vacuum-separated ZrO₂ (010) slab containing 4 cation planes and constructed from the non-centrosymmetric orthorhombic structure (space group Pca2_1), polar axis c, with 2 H2O taken up on each face per 27 Å² cell by r2SCAN+rVV10 (remark: not checked against measurements; it may have no barrier to the lower form; only metastable) => surface stress along the 5.08 Å cell edge (tensile positive) -0.97 N/m, τ⊥ (surface stress normal to the 5.08 Å cell edge, tension positive) -1.53 N/m, magnitude of the surface stress fxy (x along the 5.08 Å cell edge) 0.00 N/m